Compound, Case, Functional, Remark, Result
elementary step cyclo[CCH₂CH₂CHCHCH₂CH₂CH]* + O* -> cyclo[CCH₂CH₂CHCCH₂CH₂CH]* + OH* on the Ir(111) surface, -, optB88-vdW//rev-vdW-DF2, not checked against measurements, reaction energy for separately adsorbed reactants and products -0.12 eV
the reaction Ir(C2H5)(CO)3* → Ir(C2H4)(CO)3* + H* on Al/Ir-terminated IrAl(110), -, rev-vdW-DF2, this method puts whole depositions too far uphill, reaction energy for separately adsorbed reactants and products -0.34 eV
a-Al₂SiO₅, "reaction Al-O + HF → Al-F + H-O of one molecule with one Al-O bond, single site chosen for low TS energy, bond length: 1.72 Å, attacked Al coordination: 4 O, leaving O coordination: 1 Si + 1 Al, bond angle at that O: 156°", r²SCAN on r²SCAN+rVV10 geometries, the same calculation in r2SCAN+rVV10 missed its lab check on reaction energies; a learned potential made the glass; other bonds change too; the search is unsure in glasses with a metal; the molecule splits at another bond first; the attacked bond doesn't fully break, product-state energy with the free molecule plus empty glass as the zero of energy (negative = more stable) -1.35 eV
clean Si(001)-(2×1) apart from the reaction site, "reaction SiH2* → SiH* + H* (decomposition of an adsorbed fragment; the group's H moves to a surface Si atom that is two bonds from its site) bridging the two atoms of one dimer (Si and Ge), in-plane supercell area 2.36 nm²", HSE06-D3(BJ)//r²SCAN+rVV10, not checked against measurements; the path was followed in a higher electronic state, reaction energy (ΔE_rxn) 0.08 eV
a-Zr₂Al₂O₇, "reaction Zr-O + HF → Zr-F + H-O of one molecule with one Zr-O bond, attack at Zr 7-fold coordinated by O, leaving O 3-fold coordinated by Zr at 87° and 104° to the reacting bond, one 2.22 Å bond chosen for low product energy", rev-vdW-DF2 on r²SCAN+rVV10 geometries, the same calculation in r2SCAN+rVV10 missed its lab check on reaction energies; a learned potential made the glass; other bonds change too; the search is unsure in glasses with a metal; the molecule splits at another bond first, product-state energy with the free molecule plus empty glass as the zero of energy (negative = more stable) -1.24 eV
"4H-SiC(0001), with one H on each top Si atom", "reaction Si-H* + HfCl4 → Si-Cl* + HfHCl3, 0.98 nm² cell", optB88-vdW//r²SCAN+rVV10, not checked against measurements; on the hexagonally stacked one of this polytype's two terraces; other bonds change too, "ΔE, separated reactants → adsorbed products 0.82 eV; overall energy change of reaction from isolated reactants to isolated products 1.02 eV; desorption energy of the gaseous by-product 0.19 eV"
*HCOOH → *CHOH + *O over Rh(111), -, rev-vdW-DF2, not checked against measurements, reaction energy for separately adsorbed reactants and products 0.19 eV
Si₃₆F₈O₆₈ model of FSG (SiOF) containing 7 atom % F, "reaction Si-O + H2 → Si-H + H-O of one molecule with one Si-O bond, single typical site: bond length 1.62 Å, Si under attack with 4 O neighbors, departing O with 2 Si neighbors and a bond angle of 128°", r²SCAN+rVV10, this method missed its lab check on reaction energies; the glass is a bond-switching model, product-state energy with the free molecule plus empty glass as the zero of energy (negative = more stable) 1.24 eV
CH₃CH(CH₃)NC(CH₃)NC(CH₃)CH₃* → CH₃CH(CH₃)NC(CH₃)NC(CH₂)CH₃* + H* step on the Ni-terminated δ-Ni₂Si(100) slab (axes b < a < c), -, optB88-vdW//rev-vdW-DF2, not checked against measurements, reaction energy for separately adsorbed reactants and products 0.00 eV
the reaction CH3C(O)NCH* → CH3C(O)NC* + H* on Ru(0001), -, optB88-vdW//rev-vdW-DF2, not checked against measurements, reaction energy for separately adsorbed reactants and products -0.25 eV
Cl-covered Nb(110) (0.8 Cl atoms per nm² on the terrace), "etch step *NbOCl2 + *Cl → NbOCl3(g) (the Nb is an adatom, and takes Cl from the terrace), 1.23 nm² slab cell", r²SCAN+rVV10, not checked against measurements, ΔE_r for forming the separated products 5.78 eV; ΔE_rxn (to adsorbed products) 0.34 eV; product desorption energy 5.44 eV; reaction energy to the adsorbed product in its lowest form found 0.00 eV; energy cost of releasing the gaseous product from its lowest adsorbed form found 5.78 eV
amorphous InGaZnO4, "reaction Zn-O + HF → Zn-F + H-O of one molecule with one Zn-O bond, at one 1.99 Å bond picked for a low product, with the attacked Zn bonded to 4 O, and the leaving O to 1 Ga, 1 Zn and 1 In at angles of 100° and 116° to the bond", r²SCAN+rVV10, this method missed its lab check on reaction energies; a learned potential made the glass; other bonds change too; the search is unsure in glasses with a metal; the molecule falls apart with no barrier; includes a lasting rearrangement of the glass, product-state energy with the free molecule plus empty glass as the zero of energy (negative = more stable) -1.39 eV
SiHN(CH₃)₂* dissociation to SiN(CH₃)₂* + H* on the NiSi(111) surface exposing both Ni and Si, -, r²SCAN+rVV10//rev-vdW-DF2, not checked against measurements, reaction energy for separately adsorbed reactants and products -0.48 eV
a-Si₃N₄, "reaction Si-N + H2 → Si-H + H-N of one molecule with one Si-N bond, single reaction site chosen for low E_TS and low E_product, 1.66 Å bond, first shell of attacked Si: 4 N, of leaving N: 2 Si, θ(Si–N–Si) = 113°", r²SCAN+rVV10, this method missed its lab check on reaction energies; a learned potential made the glass; the attacked bond doesn't fully break, product-state energy with the free molecule plus empty glass as the zero of energy (negative = more stable) -0.38 eV
bare Mo(110), "reaction iPrOH → OiPr* + H* (by O-H scission; iPrOH = isopropanol), 1.12 nm² cell", optB88-vdW//r²SCAN+rVV10, not checked against measurements, "ΔE, separated reactants → adsorbed products -2.63 eV"
non-crystalline SiO₂ with 4.1 surface OH groups per square nanometer, "reaction acetone → C3H6O* (in which the surface's O-Si bond parts), in-plane cell area 1.45 nm²", optB88-vdW//r²SCAN+rVV10, not checked against measurements; one patch of a glass that a learned potential made; the slab has a lower form, "ΔE, separated reactants → adsorbed products -1.26 eV"